Calculated properties

r2SCAN predicts that TaVIr2 [I-4m2] (on the lattice of TaCoIr2) (remark: without LO-TO splitting) has a highest zone-center phonon of 305 cm-1.
r2SCAN+D3(BJ) gives LaCuS2 [P3m1] (P = 1 GPa) (remark: without LO-TO splitting) a highest zone-center phonon of 337 cm-1.
r2SCAN predicts that MoSbAs [C2/m] has a density of states within about 0.2 eV of the Fermi level of 0.405 states/eV per atom.
MACE-MPA-0 (machine-learned potential) predicts that ordered BiSe0.5S0.5 [R3m] (remark: without LO-TO splitting) has a highest zone-center phonon of 126 cm-1.
HSE06+D3(BJ) gives ordered HgBr1.25Cl0.25I0.5 [Fmm2] a volume of 33.1 Å³/atom.
PET-OMat-S (machine-learned potential) predicts that Zr3N [P6322] has a volume of 18.2 Å³/atom.
HISS gives LaGa2Ge2 [I4/mmm] a calculated band gap of 0.00 eV.
r2SCAN gives LaCoSb2 [P4/nmm] a magnetic moment of 0.31 μB/atom.
LDA gives LiZrIrSn [F-43m] a volume of 16.2 Å³/atom.
PET-OMat-S (machine-learned potential) gives Sr2NiAuP2 [P-6m2] a volume of 22.0 Å³/atom.
HSE06 gives SnSiC [P-3m1] (-1.5% uniaxial strain along [1-100]) (remark: doubtful) a calculated band gap of 0.36 eV.
r2SCAN predicts that InGaAlSb3 [Cc] has a volume of 31.0 Å³/atom.
PET-OMat-S+D3(BJ) (machine-learned potential) gives Mn2CoAl [F-43m] (under biaxial strain of -1.5% in the (110) plane) a volume of 11.1 Å³/atom.
MACE-MPA-0 (machine-learned potential) predicts that HfMoB4 [Immm] has a lowest optical phonon at the zone centre (negative if imaginary) of 137.6 cm⁻¹.
MS0 gives LuCuO2 [R-3m] (under biaxial strain of +1% in the (10-10) plane) an energy relative to the unstrained cell of 1.773 meV/atom and a mean in-plane stress, positive in tension of 2.741 GPa.
PBEsol predicts that rock-salt MgSe has a calculated band gap of 1.77 eV. Experiment gives MgSe (zinc blende, F-43m) a band gap of 4.05 eV (300 K).
PBEsol predicts that Pb3CdTe4 [C2/m] (remark: doubtful) has a static dielectric constant of 120.8.
PET-OMAD-S (machine-learned potential) gives CdHg3ZnTe5 [R3m] a formation energy of -0.22 eV/atom.
PET-OMat-S (machine-learned potential) predicts that Ni2AuIn [P4/mmm] has a shear modulus (Hill average) of 55.30 GPa, a Young's modulus (Hill average) of 146.9 GPa, a Poisson's ratio (Hill average) of 0.328, a longitudinal speed of sound in a polycrystal of 4.237 km/s, a transverse speed of sound in a polycrystal of 2.142 km/s and an elastic Debye temperature of 291.3 K.
PET-OMAD-S (machine-learned potential) gives TiIrRhPt [Pmmm] (-3% uniaxial strain along [100]) a volume of 14.0 Å³/atom.
SevenNet-l3i5 (machine-learned potential) predicts that Li2SrPbAs2 [P-3m1] has a formation energy of -0.72 eV/atom.
vdW-DF-cx gives ordered Cd0.6Hg0.4S0.2Te0.8 [R3m] a calculated band gap of 0.00 eV.
PBEsol predicts that PbHgSSe [P3m1] (remark: doubtful) has an electron effective mass of 0.15 m_e.
SevenNet-0+D3(BJ) (machine-learned potential) gives ScNbO4 [P2_1/c] an elastic Debye temperature of 594.8 K.
r2SCAN+D3(BJ) gives AgCuIn2Te4 [I-42m] a formation energy of -0.33 eV/atom.
PBEsol gives chalcopyrite ZnSnP2 [I-42d] ((001) biaxial strain, ε_∥ = +2%, ε_⊥ = 0) an energy relative to the unstrained cell of 8.366 meV/atom and a mean in-plane stress, positive in tension of 2.977 GPa.
TASK gives ordered Cs0.5K1.5Te [P-4m2] a hole mass (harmonic mean over directions) of 2.578 m_e.
PET-OMAD-S (machine-learned potential) gives LiIn2SbTe2 [I-4m2] ((110) biaxial strain, ε_∥ = +1.5%, ε_⊥ = 0) a lowest optical phonon at the zone centre (negative if imaginary) of 41.02 cm⁻¹.
LDA gives SrPd3Au2 [Cmmm] a calculated band gap of 0.00 eV.
PBEsol predicts that GaAl4P2N3 [C2] has a mean electronic relative permittivity of 7.551 and a long-wavelength refractive index (mean over directions) of 2.748.
HISS gives ScTaB4 [Immm] a volume of 9.2 Å³/atom.
PBEsol predicts that PdNi2Al [P4/mmm] (uniaxial [001] strain of -0.5%) has a density of states within about 0.2 eV of the Fermi level of 0.885 states/eV per atom, a mean Fermi velocity of 2.617 10⁵ m/s, a spin polarisation near the Fermi level of -38.25 %, a largest spin moment on one atom of 0.304 μB, an energy relative to the unstrained cell of 0.154 meV/atom and a uniaxial stress, positive in tension of -0.716 GPa.